Calculated properties

ikunolite (Bi4S3) by r²SCAN+D4 -> D_calc 7.66 g/cm3, energy relative to competing phases 41 meV per atom, DOS at the Fermi level 0.12 per eV per atom [measured: density = 7.97 g/cm³ (ikunolite)]
Li2MoBr6 (space group R-3) by r²SCAN+rVV10 -> D_calc 4.32 g/cm3, energy relative to competing phases -6 meV per atom, cohesion energy 3.16 eV atom⁻¹
CrCu3Si8P12 (space group P1) by HSEsol -> D_calc 3.25 g/cm3, energy relative to competing phases 35 meV per atom
Sr2Pt3CuSi4 (space group P-4m2) by DFT-r2SCAN -> D_calc 8.58 g/cm3, energy relative to competing phases 21 meV per atom, cohesion energy 5.15 eV atom⁻¹, DOS at the Fermi level 0.41 per eV per atom
Rb2AgAu3I8 (space group C2/c) by r²SCAN+rVV10 -> D_calc 6.18 g/cm3, energy relative to competing phases -9 meV per atom, cohesion energy 2.59 eV atom⁻¹
Ag4Cu8PtP3S16 (space group P1) by DFT-r2SCAN -> D_calc 4.83 g/cm3, energy relative to competing phases 54 meV per atom, cohesion energy 3.58 eV atom⁻¹
HgZn2Te3 (space group Cc) by r²SCAN+rVV10 -> D_calc 6.55 g/cm3, energy relative to competing phases 4 meV per atom, cohesion energy 2.32 eV atom⁻¹
Fe5B3 (space group I4/mcm) by DFT-r2SCAN -> D_calc 7.22 g/cm3, cohesion energy 5.48 eV atom⁻¹, DOS at the Fermi level 0.456 per eV per atom